Compound, Symmetry, System, Functional, Remark, Specific surface energy [J m⁻²]
trigonal TiZrN2, P-3m1, "(10-10) slab, 6.3 Å thick film", LDA, doubtful: it includes the strain energy of another functional's geometry, 3.1